DFT-PBEsol predicts that CoIr (space group R-3m, No. 166) (under biaxial strain of -1.6% in the (11-20) plane) has a near-Fermi-level density of states (DOS, window half-width ≈ 0.4 eV) of 1.270 states/eV per atom, a largest atomic spin magnetic moment of 1.374 μB, a ΔE vs. the undeformed cell of 13.10 meV atom⁻¹ and an average in-plane stress (σ_xx + σ_yy)/2 (tensile > 0) of -10.76 GPa.

DFT-PBEsol predicts that Al2Mg (space group Fmmm, No. 69) has a near-Fermi-level density of states (DOS, window half-width ≈ 0.4 eV) of 0.401 states/eV per atom.